{"compound": "Σ7 (321)[-111] symmetric tilt grain boundary in rock-salt TiN", "method": "r2SCAN + Landauer transport", "remark": "this method missed its lab check on pure metals' clean boundaries; may not be converged", "AR [fΩ m²]": 1.05, "average probability of electron reflection [%]": 57.4, "conductance per area from the Landauer formula [×10¹⁵ S/m²]": 0.5448}
{"compound": "Σ51 (772)[1-10] symmetric tilt grain boundary in bcc Mo", "method": "LAK + Landauer transport", "remark": "the same calculation in r2SCAN missed its lab check", "AR [fΩ m²]": 0.937, "average probability of electron reflection [%]": 51.5, "conductance per area from the Landauer formula [×10¹⁵ S/m²]": 0.5498}
{"compound": "Σ31 (651)[-111] symmetric tilt grain boundary in CsCl-type NiAl", "method": "PBEsol + Landauer transport", "remark": "the same calculation in r2SCAN missed its lab check on pure metals' clean boundaries; a lower structure may exist; may depend on the cell's size", "AR [fΩ m²]": 0.495, "average probability of electron reflection [%]": 34.0, "conductance per area from the Landauer formula [×10¹⁵ S/m²]": 0.6875}
{"compound": "symmetric Σ13(510) grain boundary in FCC Cu with tilt axis [001]", "method": "PBEsol + Landauer transport", "remark": "the same calculation in r2SCAN missed its lab check", "AR [fΩ m²]": 0.111, "average probability of electron reflection [%]": 11.2, "conductance per area from the Landauer formula [×10¹⁵ S/m²]": 1.006}
{"compound": "W2N (fcc metal with ordered N in half of its octahedral holes)(001) / fcc Ir(111) junction", "system": "stacking from bottom to top, 5:15 coincidence cell, strain ≤ 2.1%, close-packed rows rotated by 4° from one crystal to the next", "method": "LAK + Landauer transport", "remark": "the same calculation in r2SCAN missed its lab check on sharp joins of pure metals; an idealized interface; may not be converged; a lower structure may exist", "AR [fΩ m²]": 2.41, "mean probability of reflection for electrons arriving from the underlying W2N [%]": 57.7, "mean reflection coefficient for electrons arriving from the top Ir layer [%]": 84.5, "conductance per area from the Landauer formula [×10¹⁵ S/m²]": 0.2952}
{"compound": "asymmetric 46.4° grain boundary (12 -11 5)/(16 -3 -5) (Σ29) in fcc Al", "method": "r2SCAN + Landauer transport", "remark": "this method missed its lab check; a lower structure may exist", "AR [fΩ m²]": 0.317, "⟨R⟩ for electrons impinging from the (12 -11 5) grain [%]": 29.6, "⟨R⟩ for electrons impinging from the (16 -3 -5) grain [%]": 32.4, "conductance per area from the Landauer formula [×10¹⁵ S/m²]": 0.9783}
{"compound": "Σ75 (7-51)[11-2] symmetric tilt grain boundary in fcc Ir", "method": "LAK + Landauer transport", "remark": "the same calculation in r2SCAN missed its lab check", "AR [fΩ m²]": 0.504, "average probability of electron reflection [%]": 50.2, "conductance per area from the Landauer formula [×10¹⁵ S/m²]": 0.9955}
{"compound": "the fcc Rh(111) / 4 atomic planes of rock-salt TaC(001) / fcc Rh(111) junction", "system": "listed from the bottom up, matched at 5:3:5 surface cells, strained by up to 2.9%, each crystal's close-packed rows turned from the last one's by 14° then 14°, the two leads aligned", "method": "PBEsol + Landauer transport", "remark": "the same calculation in r2SCAN missed its lab check on sharp joins of pure metals; an idealized interface", "AR [fΩ m²]": 1.83, "average probability of electron reflection [%]": 80.2, "conductance per area from the Landauer formula [×10¹⁵ S/m²]": 0.4374}
{"compound": "[1-100] symmetric tilt grain boundary with boundary plane (11-22) in hcp Os", "method": "PBEsol + Landauer transport", "remark": "the same calculation in r2SCAN missed its lab check", "AR [fΩ m²]": 0.534, "average probability of electron reflection [%]": 42.6, "conductance per area from the Landauer formula [×10¹⁵ S/m²]": 0.7978}
{"compound": "Al/TaN/Al trilayer of fcc Al(111) and Ta-terminated rock-salt TaN(111), 7 atomic planes thick", "system": "lowest layer named first, shared in-plane supercell holding 16:13:16 surface cells, peak strain 0.5%, angle between close-packed rows across the lower interface 14°, across the upper 14°, metal on both sides oriented alike", "method": "PBEsol + Landauer transport", "remark": "the same calculation in r2SCAN missed its lab check on sharp joins of pure metals; an idealized interface; a lower structure may exist", "AR [fΩ m²]": 2.82, "average probability of electron reflection [%]": 80.7, "conductance per area from the Landauer formula [×10¹⁵ S/m²]": 0.2860}
{"compound": "the Σ59 (7-13)[11-2] symmetric tilt grain boundary in fluorite NiSi2", "method": "LAK + Landauer transport", "remark": "the same calculation in r2SCAN missed its lab check on pure metals' clean boundaries", "AR [fΩ m²]": 4.55, "average probability of electron reflection [%]": 70.1, "conductance per area from the Landauer formula [×10¹⁵ S/m²]": 0.1540}
{"compound": "the asymmetric 43.2° grain boundary (5 -8 4)/(-10 -2 1) (Σ35) in L12 Al3Lu", "method": "PBEsol + Landauer transport", "remark": "the same calculation in r2SCAN missed its lab check on pure metals' clean boundaries; a form of nearly equal energy has another resistance", "AR [fΩ m²]": 1.82, "⟨R⟩ for electrons impinging from the (5 -8 4) grain [%]": 51.5, "⟨R⟩ for electrons impinging from the (-10 -2 1) grain [%]": 53.1, "conductance per area from the Landauer formula [×10¹⁵ S/m²]": 0.2871}
{"compound": "fcc Cu(111)/FeB-type TiSi(010) interface", "system": "layers bottom-up, 12:2 surface cells, max. strain 0.7%, close-packed directions parallel", "method": "r2SCAN + Landauer transport", "remark": "this method missed its lab check on sharp joins of pure metals; an idealized interface; it has moments that may be an artifact", "AR [fΩ m²]": 6.02, "average reflection probability R for electrons incident from the lower Cu side [%]": 89.5, "average reflection probability of electrons arriving from the overlying TiSi [%]": 52.0, "conductance per area from the Landauer formula [×10¹⁵ S/m²]": 0.1176}
{"compound": "CsCl-type IrAl(110) / about 10 Å of melt-quenched TiN / CsCl-type IrAl(110) junction", "system": "3-sample average of small cells, stacking order bottom to top, parallel close-packed rows", "method": "r2SCAN + Landauer transport", "remark": "this method missed its lab check on sharp joins of pure metals; a learned potential made the glass", "AR [fΩ m²]": 15.2}
{"compound": "Ti-terminated rock-salt TiN(111) / C11b MoSi2(110) junction", "system": "stacking from bottom to top, 7:3 coincidence cell, strain ≤ 0.6%, close-packed rows rotated by 19° from one crystal to the next", "method": "r2SCAN + Landauer transport", "remark": "this method missed its lab check on sharp joins of pure metals; an idealized interface; sensitive to the cell, as the crystal has few channels", "AR [fΩ m²]": 9.46, "mean probability of reflection for electrons arriving from the underlying TiN [%]": 94.7, "average reflection probability of electrons arriving from the overlying MoSi2 [%]": 38.1, "conductance per area from the Landauer formula [×10¹⁵ S/m²]": 0.07018}
{"compound": "Σ17 (334)[1-10] symmetric tilt grain boundary in bcc W", "method": "PBEsol + SOC + Landauer transport", "remark": "the same calculation in r2SCAN missed its lab check", "AR [fΩ m²]": 1.37, "average probability of electron reflection [%]": 51.9, "conductance per area from the Landauer formula [×10¹⁵ S/m²]": 0.3796}